DFT results

Formula; Symmetry; Case; measured; Functional; Result
ZnSiAs2 (zinc silicon arsenide); P-42c; -; ZnSiAs2 (chalcopyrite, I-42d): band gap 1.7 eV (298 K); HSE06; calculated bandgap 0.92 eV
BaCu2SiTe4; Cc; temperature: 300; -; r2SCAN+rVV10; κ_ph ∥ c (300 K, BTE, r2SCAN) 0.90 W/m·K
Mg4Ni6Ge2AsO16; R3m; double counting: following, bands: r2scan, kelvin: 600, wavelength: 5000; -; r2SCAN+DMFT at 600 K with no U on the anions; "band gap in the paramagnetic state (DMFT optics) 0.0 eV; R(5000 nm) from DMFT 89 %; DMFT absorption coefficient at 5000 nm 18.8 per μm; DMFT optical spectral weight below 0.5 eV relative to band theory 57 %; DMFT solar absorptance of a flat surface 86 %; light transmittance τ_v (metal film, thickness 10 nm, DMFT) 95 %"
ZnIn2GeN4; I-42m; temperature: 300, grain: 20; -; Boltzmann equation in PET-MAD, on a structure that the potential relaxed and DFT didn't; "relative weight of the Wigner coherence term in κ_lat at 300 K (BTE with an ML interatomic potential) 0.29 %; relative weight of the four-phonon channel in the scattering of phonons that carry heat, from MLIP-based Boltzmann transport at 300 K 4.5 %; Λ at κ_cum/κ_L = 0.5 (MLP-based phonon BTE, 300 K) 226.9 nm; κ_ph(300 K) along a from Boltzmann transport with a machine-learned force field 42.65 W/m·K; κ_lat along the b axis at 300 K from the phonon Boltzmann equation with a machine-learned potential 42.65 W/m·K; c-axis phonon thermal conductivity κ_ph at T = 300 K (Boltzmann transport equation, MLFF) 43.97 W/m·K"
LaCuZnP2; P2/m; -; -; r2SCAN; atomic volume 19.3 Å3/atom
Zn2GeCl3F3; Pna21; -; -; HSE06; formation energy from the elements -1.75 eV atom⁻¹
YAP (yttrium orthoaluminate); -; (100) surface; -; r2SCAN; surface formation energy 1.68 J m-2
CaZrO2; P63/mmc; -; -; r2SCAN; "shear modulus 119 GPa; Young's modulus 291 GPa"
Ga3AlSb4; I-42m; -; -; r2SCAN+rVV10; "density 5.24 g/cm3; formation energy with respect to competing phases 2 meV atom⁻¹; cohesion energy 3.21 eV atom⁻¹"
BaSnGe; P21/c; -; -; HSE06; "calculated minimum direct energy gap 0.65 eV; calculated E_g^SOC 0.52 eV"
SbF3; Pm-3m; -; -; r2SCAN; calculated minimum direct energy gap 1.85 eV
AgCuGeSe3; Cc; -; -; Meep, on r2SCAN with the gap of HSE06; "wire-grid polarizer extinction ratio at 365 nm 17.5 dB; transmittance of the wire-grid polariser at a wavelength of 365 nm 71 %"